{"formula": "clean rutile SnO2(110) surface", "case": "etch step CCl4(g) → CCl3 (near the surface, with no covalent bond to it) + Cl (on 1 Sn), where the CCl3 is held as a cation (CCl4 breaking its C-Cl bond), lateral cell size: 1.29 nm²", "xc": "r²SCAN+rVV10", "remark": "sensitive to the slab's thickness; charges from the smooth valence density", "Bader charge of the reacting Sn atom at the transition state [e]": 2.49, "Bader charge of the reacting O atom at the transition state [e]": -1.22, "Bader charge of the reacting C atom at the transition state [e]": 0.42, "Bader charge of the reacting Cl atom at the transition state [e]": -0.54}